| Compound | System | Method | Remark | Result |
|---|---|---|---|---|
| a-Si3N4 with 4.3 NH2/nm² and 4.3 NH/nm² | MoO2Cl2 adsorbed on a full inhibitor layer of CF3COOH (bound by CF3COOH + NH2* → C2O2F3* + NH3; 3.4 per nm²), cell footprint 1.16 nm² | transition-state theory on HSE06-D3(BJ)//r2SCAN+rVV10 | not checked against measurements; one patch of a glass that a learned potential made; the slab has a lower form; with estimated vibrations | kB T² d ln k_des/dT for molecular desorption at 400 °C 0.82 eV; log10 of the rate constant for non-dissociative desorption in s⁻¹ at 250 °C 9.8; log10 of the rate constant for non-dissociative desorption in s⁻¹ at 400 °C 11.6; log10 of the rate constant for non-dissociative desorption in s⁻¹ at 550 °C 12.7 |
| methylated a-SiO2 slab modeling SiOCH, bearing 2.8 Si-CH3 groups and 1.4 OH groups per nm² | tetrakis(dimethylamido)hafnium adsorbed on a full inhibitor layer of butylphosphonic acid (bound by BuPO3H2 + OH* → PC4H10O3* + H2O; 0.7 per nm²), cell footprint 1.45 nm² | transition-state theory on HSE06-D3(BJ)//r2SCAN+rVV10 | not checked against measurements; one patch of a glass that a learned potential made; the slab may have a lower form; with estimated vibrations | kB T² d ln k_des/dT for molecular desorption at 250 °C 0.77 eV; log10 of the rate constant for non-dissociative desorption in s⁻¹ at 150 °C 9.9; log10 of the rate constant for non-dissociative desorption in s⁻¹ at 250 °C 11.7; log10 of the rate constant for non-dissociative desorption in s⁻¹ at 350 °C 12.9 |
| bare TiN(100) slab | RuO4 adsorbed on a full inhibitor layer of pyridine (bound by pyridine → C5H4N* + ½ H2; 4.5 per nm²), less one molecule per cell,, cell footprint 1.78 nm² | transition-state theory on r2SCAN+rVV10 | not checked against measurements; its electronic state is in doubt; with estimated vibrations | kB T² d ln k_des/dT for molecular desorption at 250 °C 5.67 eV; log10 of the pre-exponential factor for molecular desorption in s⁻¹ at 250 °C 17.8; log10 of the rate constant for non-dissociative desorption in s⁻¹ at 150 °C -49.7; log10 of the rate constant for non-dissociative desorption in s⁻¹ at 250 °C -36.8; log10 of the rate constant for non-dissociative desorption in s⁻¹ at 350 °C -28.1 |
| a-HfO2 slab with 6.7 surface OH per nm² | (cyclopentadienyl)tris(dimethylamido)hafnium adsorbed on a full inhibitor layer of isopropanol (bound by iPrOH + OH* → C3H7O* + H2O; 5.0 per nm²), cell footprint 1.19 nm² | transition-state theory on r2SCAN+rVV10 | not checked against measurements; one patch of a glass that a learned potential made; with estimated vibrations | kB T² d ln k_des/dT for molecular desorption at 250 °C 0.65 eV; log10 of the pre-exponential factor for molecular desorption in s⁻¹ at 250 °C 19.1; log10 of the rate constant for non-dissociative desorption in s⁻¹ at 150 °C 11.3; log10 of the rate constant for non-dissociative desorption in s⁻¹ at 250 °C 12.8 |
| pristine W(110) | (tert-butylimido)tris(dimethylamido)tantalum adsorbed on a full inhibitor layer of butanethiol (bound by BuSH → C4H9* + S* + ½ H2; 2.7 per nm²), cell footprint 1.48 nm² | transition-state theory on optB88-vdW//r2SCAN+rVV10 | not checked against measurements; with estimated vibrations | kB T² d ln k_des/dT for molecular desorption at 250 °C 1.05 eV; log10 of the rate constant for non-dissociative desorption in s⁻¹ at 150 °C 7.2; log10 of the rate constant for non-dissociative desorption in s⁻¹ at 250 °C 9.7; log10 of the rate constant for non-dissociative desorption in s⁻¹ at 350 °C 11.3 |
| pristine Ru(0001) | (ethylcyclopentadienyl)(pyrrolyl)ruthenium adsorbed on a full inhibitor layer of bis(dimethylamino)dimethylsilane (bound by SiMe2(NMe2)2 → SiC6H17N2* + ½ H2; 1.9 per nm²), cell footprint 1.57 nm² | transition-state theory on optB88-vdW//r2SCAN+rVV10 | not checked against measurements; it binds more strongly between the inhibitors; rates may be too high at low temperature; with estimated vibrations | kB T² d ln k_des/dT for molecular desorption at 250 °C 0.78 eV; log10 of the rate constant for non-dissociative desorption in s⁻¹ at 150 °C 8.6; log10 of the rate constant for non-dissociative desorption in s⁻¹ at 250 °C 10.4; log10 of the rate constant for non-dissociative desorption in s⁻¹ at 350 °C 11.6 |
| a-Al2O3 slab with 7.2 surface OH per nm² | iodoethane adsorbed, cell footprint 1.11 nm² | transition-state theory on r2SCAN+rVV10 | not checked against measurements; one patch of a glass that a learned potential made; the slab has a lower form | kB T² d ln k_des/dT for molecular desorption at 250 °C 0.55 eV; log10 of the pre-exponential factor for molecular desorption in s⁻¹ at 250 °C 16.4; log10 of the rate constant for non-dissociative desorption in s⁻¹ at 150 °C 9.9; log10 of the rate constant for non-dissociative desorption in s⁻¹ at 250 °C 11.2; log10 of the rate constant for non-dissociative desorption in s⁻¹ at 350 °C 12.0; log10 of the rate constant for non-dissociative desorption in s⁻¹ at 450 °C 12.6 |
| pristine Cu(111) | H2O adsorbed on a full inhibitor layer of methanethiol (bound by MeSH → CH3S* + ½ H2; 6.1 per nm²), cell footprint 1.48 nm² | transition-state theory on optB88-vdW//r2SCAN+rVV10 | r2SCAN+rVV10 missed its lab check on layers' densities and losses | kB T² d ln k_des/dT for molecular desorption at 250 °C 0.17 eV; log10 of the rate constant for non-dissociative desorption in s⁻¹ at 150 °C 11.9; log10 of the rate constant for non-dissociative desorption in s⁻¹ at 250 °C 12.4; log10 of the rate constant for non-dissociative desorption in s⁻¹ at 350 °C 12.6; log10 of the rate constant for non-dissociative desorption in s⁻¹ at 450 °C 12.8 |